At the LAK level, InGa4P2Sb3 (space group R3m, No. 160) shows a calculated band gap of 0.00 eV.
According to HSE06, Cs2Cd2SPo2 (space group C2/m, No. 12) has a lattice constant a of 15.05 Å, a lattice constant b of 4.780 Å, a lattice constant c of 9.216 Å, a density of 5.545 g/cm³, a mean distance to the nearest neighbour of 2.905 Å and a β of the conventional cell of 121.8 °.
According to optB88-vdW, Ca2RuH6 (space group Fm-3m) has a mean electron mass of 0.71 electron masses.
At the HSE06 level, ZrNbGe2Sb2 (space group P4mm, No. 99) (-2% biaxial strain parallel to (001)) shows a volume of 19.2 Å³ per atom.
At the rev-vdW-DF2 level, La6Zn4AlGa (space group I4/mmm, No. 139) shows a density of states within about 0.4 eV of the Fermi level of 0.937 states/eV per atom.
At the r2SCAN level, SrCaAg2 (space group Amm2, No. 38) shows an electron-phonon coupling constant λ of 0.258 and an electrons' mean free path at 300 K of 12.99 nm.
At the TM level, CaGaAlS4 (space group Cmcm, No. 63) (remark: doubtful: the cell isn't fully relaxed) shows a mean electron mass of 0.49 electron masses.
At the HSE06 level, InCu3O2 (space group R-3m) (at 15 GPa) shows a density of states within about 0.2 eV of the Fermi level of 0.095 states/eV per atom.
At the PBEsol level, MgTiPdIn (space group F-43m, No. 216) shows an energy of formation of -0.35 eV per atom.
According to PBEsol, Al3PAsSb (space group P3m1, No. 156) has a mean electron mass of 0.33 electron masses.
According to PBEsol, ScRhIn5 (space group P4/mmm) has a resistivity at 300 K of 15.3 μΩ cm.
At the MACE-MPA-0 (machine-learned potential) level, ZrNbRuC (space group P6_3mc, No. 186) shows an elastic constant C44 of 32.50 GPa, a Poisson's ratio (Hill average) of 0.367, a longitudinal speed of sound in a polycrystal of 5.698 km/s, a transverse speed of sound in a polycrystal of 2.615 km/s and an elastic Debye temperature of 356.9 K.
At the HSE06 level, Ti2GaN (space group R3m, No. 160) (remark: doubtful: it includes the strain energy of another functional's geometry) shows an energy of formation of -1.27 eV per atom.
At the PBEsol level, Pb3SSeTe (space group P3m1, No. 156) shows a shear modulus (Hill average) of 29.49 GPa, a Young's modulus (Hill average) of 74.45 GPa, a Poisson's ratio (Hill average) of 0.262, a longitudinal speed of sound in a polycrystal of 3.341 km/s and a transverse speed of sound in a polycrystal of 1.896 km/s.
According to sX-LDA, SnSb2S2Te2 (space group R3m, No. 160) (remark: doubtful: the gap is so narrow that the bands may be crossed or inverted) has a calculated smallest direct gap of 0.164 eV.
According to r²SCAN+SOC, Mg3CuGa2Al3 (space group P-62m, No. 189) has a volume of 17.3 Å³ per atom.
According to HSE06, CaLa2Ga3 (space group P4/mmm) has a volume of 26.2 Å³ per atom.
According to r²SCAN+rVV10, AgInZrSe3 (space group P2_1/m, No. 11) has a volume of 24.9 Å³ per atom.
According to PET-MAD-S 1.6 (machine-learned potential), In2Ga2AsSb3 (space group P3m1, No. 156) has a shear modulus (Hill average) of 24.56 GPa, a Young's modulus (Hill average) of 62.83 GPa, an elastic constant C11 of 80.04 GPa, an elastic constant C12 of 31.85 GPa, an elastic constant C13 of 25.38 GPa and an elastic constant C33 of 102.2 GPa.
At the PBEsol+DMFT level, Ni8LiCu3 (space group P-3m1, No. 164) shows a largest lasting moment of a d shell in the paramagnet of 0.299 μB, a largest instantaneous moment of a d shell of 1.022 μB and a mass enhancement of the quasiparticles of 2.206.
According to PBEsol, Hg4STe3 (space group P3m1, No. 156) has a volume of 32.1 Å³ per atom.
At the HSE06 level, Cu2ZnSnS2Te2 (space group Fmm2, No. 42) (at p = 4 GPa) shows a calculated band gap of 0.54 eV.
According to PBEsol, YTlSe2 (space group P63/mmc) has a hole mass (harmonic mean over directions) of 0.247 m_e, a shear modulus (Hill average) of 24.26 GPa, a Young's modulus (Hill average) of 61.61 GPa, an elastic constant C11 of 73.08 GPa and an elastic constant C12 of 27.28 GPa.
At the r²SCAN+D3(BJ)-ATM level, Rb2KTeH (space group P4/mmm, No. 123) shows a lowest optical phonon at the zone centre (negative if imaginary) of 46.20 cm⁻¹, a mean electronic relative permittivity of 3.594, a long-wavelength refractive index (mean over directions) of 1.896 and a birefringence (extraordinary less ordinary index) of -0.011.
According to PBEsol, Mg6RuIn2 (space group P-62m) has a density of states within about 0.2 eV of the Fermi level of 0.538 states/eV per atom, a shear modulus (Hill average) of 22.92 GPa, a Young's modulus (Hill average) of 59.44 GPa, an elastic constant C11 of 90.54 GPa, an elastic constant C12 of 32.07 GPa and an elastic constant C13 of 34.48 GPa.
According to r2SCAN, LuSc3O6 (space group R3, No. 146) has a mean electronic relative permittivity of 4.299, a long-wavelength refractive index (mean over directions) of 2.073 and a birefringence (extraordinary less ordinary index) of -0.069.
At the M11 level, CsRbAg2BrCl3 (space group Cm, No. 8) shows a calculated band gap of 8.62 eV.
At the HISS+SOC level, ZrNbB4 (space group Pmmm, No. 47) ((1,1) superlattice) shows a calculated band gap of 0.00 eV.
At the r2SCAN level, CuCd2AlSe4 (space group I-42m, No. 121) shows a density of 5.236 g/cm³, a mean distance to the nearest neighbour of 2.475 Å, a lattice constant a of 5.830 Å, a lattice constant c of 11.78 Å and a mean distance from the Cd site to its 4 nearest neighbours of 2.642 Å.
According to r2SCAN, Al2SnS (space group I-42d, No. 122) has a hole mass (harmonic mean over directions) of 1.193 m_e.
According to LDA, TiTaSe (space group P4/nmm, No. 129) has a volume of 17.6 Å³ per atom.
According to LDA, PbHgBr2I2 (space group C2/m, No. 12) (remark: doubtful) has a hole mass (harmonic mean over directions) of 0.534 m_e.